{"formula": "neutral OV center in 3C-SiC", "xc": "r²SCAN", "ZPL energy [eV]": 1.457, "electron–phonon coupling strength (Huang–Rhys factor S)": 1.96, "radiative time constant τR [ns]": 20.4}